rVV10 predicts that C$_{17}$H$_{15}$PO$_4$ (P1) (remark: doubtful: the cell isn't fully relaxed) has a m$_e$* of 3.57 mₑ.